| compound | space group | method | conduction-band effective mass [m_e] |
|---|---|---|---|
| sodium tetrathiotantalate | P-43m | r²SCAN | 2.24 |
| Li2SnGeSe2S2 | Cm | r²SCAN | 0.53 |
| KLuRuH6 | F-43m | LDA | 0.67 |
| MgCdPbZnSe4 | I-4 | GGA-PBEsol | 0.45 |